[RPBE] Nb2PdBe3 in P63/mmc, (0001) surface, slab: large: DFT-RPBE adsorption energy E_ads of S = -2.58 eV
[RPBE] In2Pd2Y (010) in No. 11, slab: large: DFT-RPBE adsorption energy E_ads of S = -2.322 eV
[RPBE] Tc3Mo2Ti3 in No. 71 (remark: −2.76 eV and −3.00 eV on other faces): DFT-RPBE adsorption energy E_ads of S = -2.78 eV
[RPBE] CsCl-type AgSc (100), slab: large: DFT-RPBE adsorption energy E_ads of S = -3.71 eV
[RPBE] spinel Rh2NiS4 (110), slab: large: DFT-RPBE adsorption energy E_ads of S = 0.03 eV
[RPBE] stannite-type copper zinc germanium selenide (110), slab: large: DFT-RPBE adsorption energy E_ads of S = 0.48 eV
[RPBE] Cu8Mg (110) in No. 139, slab: large (remark: relaxed again to a volume 9% larger than its try's): DFT-RPBE adsorption energy E_ads of S = -1.64 eV